Calculated properties

With r²SCAN, we obtain for the (110) surface of Zn4B6O13 (I-43m) (ending in half a plane of B over 2 O) an occupied surface-state energy referenced to the valence band top of 0.43 eV and a directionally averaged tensile surface stress of -0.7 N/m. Calculations on an oxygen self-interstitial in RbSmO2 (R-3m) with r²SCAN with HSE06 band edges yield a number of unpaired electrons (q = +1) of 1, a number of unpaired electrons (q = 0) of 0.00 and a number of unpaired electrons (q = -2) of 0.00. Calculations on a (011)-oriented surface of LiYW2O8 (lithium yttrium tungstate) (P2/c) (outermost layer half a plane of Li2O2, subsurface O) with r²SCAN yield a surface energy of 0.57 J m-2. With r²SCAN with HSE06 band edges, we obtain for P vacancy in Ca3Ga2P4 (C2/c) (site 8f at 0.15 0.09 0.94) (remark: further charges may be stable) a transition level ε(1+/0) measured from the VBM of 0.73 eV, a transition level ε(1+/0) measured down from the CBM of 0.95 eV, a transition level ε(0/1-) measured from the VBM of 0.85 eV, a transition level ε(0/1-) measured down from the CBM of 0.83 eV, a transition level ε(1-/3-) measured from the VBM of 1.61 eV and a transition level ε(1-/3-) measured down from the CBM of 0.07 eV. With r²SCAN+rVV10, we obtain for TbHoO2Br2 (P4mm) a NN Ho–O separation of 2.21 Å, a NN Tb–O separation of 2.23 Å, a NN Tb–Br separation of 3.14 Å and a NN Ho–Br separation of 3.15 Å. Calculations on the (101) surface of BaZnGa2Si (Imm2) (ending in Ba over Ga) with r²SCAN yield a work function φ of 1.91 eV. Calculations on interstitial H in Cu2CdGeTe4 (I-42m) (in the growth that favours it most) with r²SCAN+rVV10 with HSE06 band edges yield a formation energy in the +1 charge state with the Fermi level at the valence band maximum of 1.40 eV, a formation energy in the 0 charge state with the Fermi level at the valence band maximum of 2.07 eV and a formation energy in the -1 charge state with the Fermi level at the valence band maximum of 2.87 eV. Calculations on Y on Th's site in Rb4ThMo4O16 (C2/c) with r²SCAN with HSE06 band edges yield a transition level ε(0/1-) measured from the VBM of 1.44 eV and a transition level ε(0/1-) measured down from the CBM of 3.71 eV. With HSE, we obtain for a (100)-oriented surface of SrBi2Nb2O9 (strontium bismuth niobate) (Cmc21) (outermost layer half a plane of O, subsurface Bi, from the bulk band edges) a conduction band minimum below the vacuum level of 4.84 eV. Calculations on a (001)-oriented surface of Hg2SnSe4 (I-4) (outermost layer half a plane of Hg, subsurface 2 Se, from the bulk band edges) with r²SCAN+rVV10 yield a valence band maximum below the vacuum level of 5.66 eV. With r²SCAN with HSE06 band edges, we obtain for a missing strontium atom in SrCa2O3 (P-3m1) a number of unpaired electrons (q = -1) of 1 and a number of unpaired electrons (q = -2) of 0.00. Calculations on a neutral missing zirconium atom in Heusler Pd2ZrIn (zirconium-rich environment) with r²SCAN yield a formation enthalpy of 2.60 eV. Calculations on the (20-1) surface of Zr3Fe (C2/m) (ending in Zr over ZrFe) with r²SCAN yield a local magnetic moment of the topmost Fe atoms of 0.96 μB. With r²SCAN, we obtain for the dilute limit of Al doping in Ca2RuO4 (dicalcium ruthenate) (P21/c) (remark: it replaces Ru; with a chemical potential of -0.4 eV for the replaced atom) a solution energy relative to the elemental solute of -5.98 eV. With r²SCAN+rVV10, we obtain for a neutral missing tellurium atom in InSiTe (R-3m) (tellurium-rich environment) a defect formation energy without geometry optimisation of 2.46 eV and a change in net magnetic moment of 0.0 μB. With r²SCAN with HSE06 band edges, we obtain for an indium-on-silver antisite defect in AgInW2O8 (silver indium tungstate) (P2/c) (remark: further charges may be stable) a transition level ε(2+/0) measured from the VBM of 2.54 eV and a transition level ε(2+/0) measured down from the CBM of 0.98 eV.